Q: What does DFT-HSE06 give for the Ta_Zr-Mg_Zr associate in monoclinic ZrO2 (lowest-energy configuration for each charge state) (remark: the supercell may bias an open shell's anisotropy; not checked against measurements)?
A: The formation energy relative to the unstrained crystal at -1.5% hydrostatic volume strain, charge -2, Fermi energy at the valence band edge is -18 meV, the formation energy relative to the unstrained crystal at +1.5% hydrostatic volume strain, charge -2, Fermi energy at the valence band edge is 50 meV, the strain-induced shift in formation energy under -2% in-plane biaxial strain on (001), q = -2, E_F = E_VBM is 68 meV, the strain-induced shift in formation energy under +2% in-plane biaxial strain on (001), q = -2, E_F = E_VBM is -33 meV, the ΔE_f (q = -2, E_F = E_VBM) at -1% strain under uniaxial stress along [100] is 65 meV and the ΔE_f (q = -2, E_F = E_VBM) at +1% strain under uniaxial stress along [100] is -63 meV.

Q: What does LAK with a full core hole on r²SCAN geometries give for an O atom (neighbours In at 2.02 Å (which has 4 O), In at 2.08 Å (5 O), In at 2.32 Å (6 O), In at 2.44 Å (6 O); 2.48 Å from the defect) at an O vacancy (charge +2; the missing O was bonded to 3 In; nearest metals In at 2.3 Å, In at 2.3 Å, In at 2.4 Å, Zn at 3.1 Å and In at 3.6 Å) in a-In-Zn-O (cation ratio In:Zn = 2:1) (broadening width 1 eV, energies corrected to reproduce the experimental peak in ZnO) (remark: not checked against measurements; a learned potential made the glass)?
A: The cross section at the 1st of 3 maxima in the O K-edge NEXAFS spectrum is 0.30 Mb, the σ_abs at O K-edge peak 2 of 3 is 1.01 Mb and the O K-edge absorption cross section at the 3rd of 3 peaks is 0.71 Mb.

Task: estimate the RPBE on rescaled r²SCAN geometries result for a free-standing (111) nanofilm (thickness 0.76 nm) of CoSi (P213) (12-layer film with dissimilar terminations: Co on top, cut 0.71 Å above the Si layer below it, 3 H/nm² adsorbed as an ordered layer on the top surface) (remark: not checked against measurements).
Answer: surface binding energy per adsorbed H atom with respect to ½ H2 (negative if favourable, not ZPE-corrected) -0.43 eV

Q: What does rev-vdW-DF2 give for PF2 adsorbed on Al-terminated NiAl(100) (remark: this method missed its lab check; an adsorbate has partly split)?
A: The formation energy E_f with respect to gaseous HF, PH3 and H2 is -3.34 eV.

Q: What does DFT-r2SCAN give for vacancy-assisted Sc migration in MoN (Pnma) (replacing molybdenum, paired with a molybdenum vacancy, with b < c < a) (remark: a structure wasn't relaxed in its final electronic state)?
A: The QTAIM charge of Sc in the ground-state configuration is 1.81 e, the m_Sc, lowest-energy state is 0 μ_B, the defect relaxation volume in the ground state is -2.8 Å3 and the d_min(Sc-N) in the lowest-energy configuration is 2.16 Å.

Q: What does r²SCAN+rVV10 give for the reaction Si-Si + H2 → Si-H + H-Si of one molecule with one Si-Si bond in SiN:H (Si-rich, amorphous, H content 13 at.%, model Si52N56H16) (at one 2.6 Å bond picked for a low transition state, with the attacked Si bonded to 2 N and 2 Si, and the leaving Si to 1 N and 3 Si at angles of 109°, 112° and 126° to the bond, in the product) (remark: the glass is a bond-switching model)?
A: The d(Si_attacked–Si_leaving) is 3.38 Å, the d(Si–H) between the attacked atom and the attacking atom from the molecule is 1.48 Å, the attacking hydrogen–transferred hydrogen separation is 1.88 Å and the internuclear distance r from the migrating H to the leaving-group Si is 1.47 Å.

Q: What does DFT-HSE06 give for an added F atom (bonded to 1 Ga at 1.87 Å and 1 Al at 2.10 Å with an angle of 120°; 0.5 Å into the amorphous Al2O3 from the interface) at a Ga dangling bond (backed by two As and one O) with added F (charge 0; at the interface) in a stack of Al2O3 on cation-terminated In0.5Ga0.5As(001) (remark: one small model of the interface; the alloy is an ordered stand-in)?
A: The F IAO charge (ground state) is -0.50 e.

Task: estimate the DFT-r2SCAN result for the Y_Hf-C_O associate in ferroelectric orthorhombic HfO2 (charge -1, at a 4-fold site of O, C1 symmetry, atom: the defect's C, with 1 O, 3 Hf and 1 Y as neighbours).
Answer: maximum eigenvalue of the atom's 3×3 on-site Hessian block (all other atoms frozen) 29.9 eV/Å², on-site force constant along the intermediate principal axis (all other atoms fixed) 14.6 eV/Å² and on-site force constant along the softest direction (all other atoms fixed) 13.2 eV/Å²

Q: What does r²SCAN+rVV10 give for the etch step (*Ge)2(*GeH)SiH + HCl(g) → (*Ge)(*GeH)SiHCl + *GeH (HCl breaking the Si-Ge back bond) on Si0.5Ge0.5(100)(2×1) with two H per dimer (one on each atom) (Si center, neighbors before reaction H (1.49 Å), Ge (2.38 Å), Ge (2.39 Å) and Ge (2.45 Å), scission of the 2.38 Å bond, 1.22 nm² cell) (remark: one random arrangement of the alloy)?
A: The zero-point energy correction to the barrier relative to the adsorbed reactant is -0.05 eV, the change in zero-point energy from the separated reactants to the transition state is -0.02 eV, the vibrational zero-point correction to ΔE_ads of the unreacted molecule is 0.03 eV and the ΔZPE of reaction, from isolated reactants to product is 0.05 eV.

Q: What does LAK ΔSCF on r²SCAN geometries give for an In atom (neighbours O at 2.18, 2.20, 2.21, 2.23 and 2.33 Å; H at 1.89 Å; nearest metal Zn at 2.99 Å; 1.89 Å from the defect) at an O vacancy holding one H (charge +1; as H on metal; the missing O was bonded to 3 In; nearest metals In at 2.1 Å, In at 2.2 Å, In at 2.6 Å, Ga at 2.7 Å and Ga at 3.2 Å) in amorphous oxide with a metal composition of In:Ga:Zn = 2:1:3 (remark: not checked against measurements; a learned potential made the glass; without the cell's charged background, about 0.2 eV higher per unit of positive charge)?
A: The In 3d binding energy relative to the average for indium in the defect-free film is 0.29 eV.

Q: What does rev-vdW-DF2 give for MoI4* → MoI3* + I* over Si-terminated Mo3Si(110) in the presence of 3.7 N(CH3)2 per nm² (1.35 nm² of surface per periodic cell) (remark: this method missed its lab check on clean surfaces' barriers; the barrier may be too high, as the path starts above the reactants' lowest state; the layer rearranges into a higher form than its reference, and a lower one may exist; the search may have missed a lower arrangement of the layer; any barrier to entering the layer is left out)?
A: The E_a,app (from the gas-phase reactant) is -0.62 eV.

Q: What does r²SCAN+rVV10 give for the etch step *InF3 + *O + HF(g) + H2O(g) → *InF3-F + *O-H + H2O(g) (HF splitting its H-F bond over InF3 and O, with H2O as the proton's relay) on fluorinated bixbyite In2O3(111), with 10.1 F per nm² (at a site with one In that starts bonded to O at 2.09, O at 2.17, O at 2.29, F at 2.11, F at 2.16 and F at 2.24 Å, 1.78 nm² cell) (remark: a surface atom is also pulled from its site; the surface has many forms, and lower ones may exist)?
A: The zero-point correction ΔE_ZPE to the energy of reaction from isolated reactants to isolated products is 0.11 eV.

Q: What does binary-encounter-Bethe (BEB) theory on G0W0 levels//ωB97X-D3(BJ) give for gaseous HfF4(C2H4) (name: (ethylene)tetrafluorohafnium) (remark: not checked against measurements)?
A: The total electron impact ionisation cross-section at 12 eV is 0.00468 Å², the total electron impact ionisation cross-section at 15 eV is 0.320 Å², the total electron impact ionisation cross-section at 20 eV is 2.65 Å², the total electron impact ionisation cross-section at 30 eV is 6.84 Å², the total electron impact ionisation cross-section at 50 eV is 11.0 Å² and the total electron impact ionisation cross-section at 70 eV is 12.7 Å².

Q: What does DFT (LDA) give for Be-Hf co-doped wurtzite GaN with 4.17% Be and 4.17% Hf on the cation sites (relaxed lattice parameters and positions (zero stress), one Ga44Be2Hf2N48 SQS, no configurational averaging) (remark: not checked against measurements)?
A: The open-circuit longitudinal sound velocity along the c axis is 7.80 km s⁻¹.

Task: estimate the DFT-r2SCAN result for F-doped amorphous In-Ga-O (one F_O, In:Ga = 3:1) (at an O site with original In–O bond lengths of 2.14, 2.19 and 2.28 Å) (remark: a learned potential made the glass; not checked against measurements; one site in one model).
Answer: Fermi level, counted upwards from the conduction band minimum, at which the ion takes two electrons and parts into a neutral O vacancy and a distant ion (charge +1) 1.15 eV

Q: What does DFT-PBEsol give for N at the coincidence interface of Cu(111) with N-terminated wurtzite AlN(000-1) (A = 0.72 nm² per solute, coincidence lattice of 13:9 surface meshes, azimuthal rotation 13.9°, AlN strained by -2.2% and -2.2%) (remark: the same calculation in r2SCAN missed its lab check; an idealized interface, with no sites tried inside the AlN; the cell's two interfaces act on each other across the thin layer; the fracture surfaces are metastable; the conductor would break within itself first; includes a transfer of charge that parted faces wouldn't have)?
A: The change in ideal work of separation per segregant atom, Rice-Wang thermodynamic model, segregant on the AlN fracture surface (negative if embrittling) is -2.17 eV.